DFT results

near-interface C interstitial in the nitrided SiO2/4H-SiC(11-20) stack, 0.1 Å into the amorphous SiO2 from interface 2, bonded to 1 H + 1 N + 1 Si at charge +2, bonded to 1 O + 2 Si at charge -2; DFT-HSE06 (remark: one site in one model; one charge is only metastable; includes a wider rearrangement of the stack; its rebonding leaves an atom further out short of a bond; the defect moves or rebonds away from this site; this method missed its lab check); ε(0/-1) − E_VBM, 4H-SiC: 3.95 eV; 0/-1 ionization level below the CBM of 4H-SiC: -0.82 eV; E_t − E_v (0/-1), a-SiO2: 6.55 eV; E_C − E_t (0/-1, a-SiO2): 0.92 eV